Calculated properties

CH3C(O)CHC(CH2)O ligand transfer from adsorbed Ru(CH3C(O)CHC(CH2)O)(acac) to the Ru(10-11) surface leaving adsorbed Ru(acac), acac: acetylacetonate / rev-vdW-DF2 / Ru-O distance in the transition state (breaking bond) 2.93 Å / magnitude of the transition state's imaginary frequency (rigid slab) 95 cm-1 / net Bader charge on the adsorbate in the transition state -1.39 e / zero-point correction to the forward barrier -0.10 eV